According to r2SCAN meta-GGA, La4CuGa3 [P4/mmm] has a states at the Fermi level of 0.68 per eV per atom.
According to r2SCAN meta-GGA, ScNi2Pt [P4/mmm] has a plasma frequency of 4.06 eV, a rms Fermi velocity of 3.82 ×10⁵ m/s, a resistivity times mean free path of 14.1 ×10⁻¹⁶ Ω m², a lowest plasma frequency of 3.96 eV, a highest plasma frequency of 4.26 eV and a resistivity times mean free path along best axis of 12.3 ×10⁻¹⁶ Ω m².
At the r²SCAN+rVV10 level, LaPS4 [I41/acd] shows an electron mass (in the ab plane) of 3.3 m_e and an electron mass (along c) of 4.1 m_e.
According to r2SCAN meta-GGA, MnNi4Zn3 [R-3m] has a resistivity times mean free path along worst axis of 12.2 ×10⁻¹⁶ Ω m² and a spin polarisation of current of 73 %.
At the r2SCAN meta-GGA level, Pt2Ge5 [C2/c] shows an interband ε2 (0.5 eV) of 58, an interband ε2 (0.75 eV) of 45, an interband ε2 (1 eV) of 38, an interband ε2 (1.25 eV) of 32, an interband ε2 (1.5 eV) of 32 and an interband ε2 (2 eV) of 33.
According to r2SCAN meta-GGA, LaMg2TaN4 [Pmn21] has a distance to the next valence band of 0.04 eV.
According to r²SCAN + spin-orbit coupling, C26H20N2O2S4 [P-1] has a r2SCAN gap with the coupling of 1.00 eV.
According to HSE06 hybrid DFT, NiSnF4 [C2] has a sizes of the largest moments within atomic spheres (Ni) of 1.75 μB.
According to r²SCAN+rVV10, BaYAuTe3 [Pnma] has a mean Bader basin volume (Ba) of 27.9 Å³, a mean Bader basin volume (Y) of 16.2 Å³, a mean Bader basin volume (Au) of 25.9 Å³ and a mean Bader basin volume (Te) of 40.0 Å³.
According to r2SCAN meta-GGA, CaB4Se7 [Pmn21] has an electron mass (along a) of 0.29 m_e, an electron mass (along c) of 1.2 m_e and an electron mass (along b) of 4.3 m_e.
According to r²SCAN+U, CuWO4 [P-1] has a formation energy of -1.70 eV per atom. Experiment gives it a formation enthalpy of -1105 kJ/mol, or -1.9088 eV/atom (298 K).
At the r2SCAN meta-GGA level, SrYNi10 [Pmmm] shows a mean Bader basin volume (Sr) of 16.0 Å³, a mean Bader basin volume (Y) of 14.0 Å³ and a mean Bader basin volume (Ni) of 13.4 Å³.